DFT results

| crystal | space group | theory | 4d-projected electron count per Ag site in the occupied bands | DOS-weighted average of E − EF over occupied Ag 4d states [eV] | 5d-projected electron count per Au site in the occupied bands | DOS-weighted average of E − EF over occupied Au 5d states [eV] |
|---|---|---|---|---|---|---|
| monoclinic Ag8Au2Mg | C2/m | r2SCAN | 9.9 | -4.85 | 9.8 | -4.30 |